{"formula": "lattice diffusion of Ti in Rh", "xc": "RPBE", "remark": "the same calculation in r2SCAN missed its lab check", "vacancy-mediated migration barrier of substitutional Ti on Rh sites, as an Ti–vacancy pair [eV]": 1.84}